Calculated properties

Task: estimate the LDA result for CuAg4 (Immm) (remark: doubtful: it includes the strain energy of another functional's geometry).
Answer: ΔE_f 0.09 eV per atom

Task: estimate the BEEF-vdW result for Ag2CaSe4 (I41/a) (remark: doubtful: it relaxed to a cell whose proportions differ from the given one's by over 8%).
Answer: ΔE_f -0.49 eV per atom

Task: estimate the MACE-MPA-0 (machine-learned potential) result for SnHfSr2O6 (C2/m).
Answer: ΔE_f -2.98 eV per atom

Q: What does r2SCAN give for Ba2N2Cl (C2/c)?
A: The ΔE_f is -1.44 eV per atom.

Q: What does WC give for PbAg2Se2O8 (R-3m) (remark: doubtful: it includes the strain energy of another functional's geometry)?
A: The ΔE_f is -0.59 eV per atom.

Q: What does SevenNet-l3i5 (machine-learned potential) give for Nb2MoCo (P4/mmm)?
A: The ΔE_f is -0.07 eV per atom.

Task: estimate the PET-OMat-S (machine-learned potential) result for WNb (Fd-3m).
Answer: ΔE_f -0.04 eV per atom

Task: estimate the PBEsol result for ordered AuInTe0.5Se1.5 (P1).
Answer: ΔE_f -0.23 eV per atom

Task: estimate the r2SCAN result for Zn3CaMgO5 (Imm2).
Answer: ΔE_f -2.10 eV per atom

Task: estimate the r2SCAN-L result for Al2Ni3PdTi2 (P-4m2).
Answer: ΔE_f -0.62 eV per atom

Task: estimate the HSE06 result for TiTaSi3C5 (P3m1).
Answer: ΔE_f -0.07 eV per atom

Task: estimate the OFR2 result for Ag3PSe4 (P-43m).
Answer: ΔE_f -0.05 eV per atom